Compound & Symmetry & Functional & Position of the highest-frequency peak in the chlorine NQR spectrum [MHz] \\
\hline
Fr2DyAgCl6 & Fm-3m & r2SCAN+rVV10 & 5.65 \\